amorphous SiO2 with 4.1 OH per nm², reaction O-H* + Ru(EtCp)(dmpd) → O-Ru(EtCp)* + Hdmpd (Ru(EtCp)(dmpd) = (2,4-dimethylpentadienyl)(ethylcyclopentadienyl)ruthenium) at a full inhibitor layer of (dimethylamino)trimethylsilane (bound by SiMe3(NMe2) + H* → SiC3H9* + C2H7N; 2.8 per nm²), less one molecule per cell,, 1.45 nm² cell, gas at 10 Pa by transition-state theory on r²SCAN+rVV10 (remark: not checked against measurements; one patch of a glass that a learned potential made; the slab has a lower form; with estimated vibrations) -> Ea for desorption of the gaseous product (Arrhenius, 250 °C) 1.24 eV, log10 of the product desorption prefactor in s⁻¹ (250 °C) 19.6, log10 k_des (k_des in s⁻¹) for the gaseous product at 250 °C 7.7